DFT results

The reaction O-SiH(NMe2)2* + NH2 → O-Si(NMe2)2* + NH3 (hydrogen abstraction by a radical; following O-H* + SiH(NMe2)3 → O-SiH(NMe2)2* + HNMe2; the grafted Si is bonded to one O of the surface) on hydroxylated α-cristobalite SiO2(101) (single silanols, 4.9 OH/nm²) (1.63 nm² supercell) was studied in transition-state theory on HSE06-D3(BJ)//r2SCAN+rVV10 (remark: not checked against measurements; depends by tenths of an eV on whether the radical is hydrogen-bonded; depends on whether the radical takes a hydrogen bond), where its log10(k/s⁻¹) from the adsorbed state at 400 °C equals 12.0.

Within HSE06 hybrid DFT, a Ge dangling bond (backed by three Ge) near the interface of nitrided GeO2 on Ge(001) (0.9 Å into the Ge from interface 2) (remark: one site in one model; this method failed its lab check on Si and SiC) is found to have an energy of the 0/-1 charge transition level above the valence-band maximum of germanium of 0.06 eV.